Calculated properties

FFrI (I4/mmm)
functional: r2SCAN+rVV10
formation energy: -1.9 eV per atom

BrCl3Se (I-43m)
functional: r2SCAN+D4
formation energy: -0.4 eV per atom

CdINZn (Pnma)
functional: r2SCAN meta-GGA
formation energy: -0.2 eV per atom

tetragonal thallium monosulfide (I4/mcm)
functional: optB86b-vdW
formation energy: -0.3 eV per atom
measured: formation enthalpy -52.72 kJ/mol (298 K)

B6CuS3 (C2/m)
functional: DFT (PBE)
formation energy: -0.2 eV per atom

Cr2F4MnO2 (P42/mnm)
functional: r2SCAN+U
formation energy: -2.7 eV per atom

sodium praseodymium chromium oxide NaPrCr2O6 (Cmmm)
functional: r2SCAN meta-GGA
formation energy: -2.5 eV per atom

lead carbonate (PbCO3) (P212121)
functional: r2SCAN meta-GGA
formation energy: -1.4 eV per atom
measured: PbCO3 (Pnma): formation enthalpy -166.7 kcal/mol

barium silver silicide BaAgSi (P-6m2)
functional: r2SCAN+rVV10
formation energy: -0.3 eV per atom

Br2Cl4MnRe (C2)
functional: r2SCAN+U
formation energy: -1.0 eV per atom

lead-tin yellow type I (Pb2SnO4) (Pbam)
functional: r2SCAN+rVV10
formation energy: -1.6 eV per atom

cesium hexachlorotantalate (CsTaCl6) (C2/c)
functional: r2SCAN meta-GGA
formation energy: -1.9 eV per atom
measured: CsTaCl6 (phase not stated): formation enthalpy -1410 kJ/mol (single crystal, 298 K)